{"formula": "silver sodium copper selenide (AgNaCu₂Se₂)", "sg": "#164", "xc": "PET-OMat-S (machine-learned potential)", "volume [Å³ per atom]": 19.2}
{"formula": "GaAl₃PAsSb₂", "sg": "#38", "xc": "SevenNet-0 (machine-learned potential)", "volume [Å³ per atom]": 25.8}